Simulation summary

[r2SCAN+rVV10] freestanding (001)-oriented Hf0.5Zr0.5O2 thin film 6 cation layers thick, cut from the ferroelectric orthorhombic Pca2_1 phase, polar axis c, Hf and Zr in alternate planes, 1×2 cell, with 2 × (OH⁻ added on the positive face and H⁺ added on the negative face), doped with 2 Ga for Hf and 1 O vacancy per 53 Å² cell, dopants in the middle layers (remark: not checked against measurements; the doped film is only metastable; includes a lasting rearrangement of the host): mean effective co-ordination number of gallium = 4.45, average Ga–ligand distance in the first coordination shell = 1.938 Å, avg. Ga partial charge (Bader) = 1.94 e, minimum distance between gallium atoms = 3.40 Å, d_min(Ga–V_O) = 2.27 Å, mean Δ(bond vector) far from dopants = 0.14 Å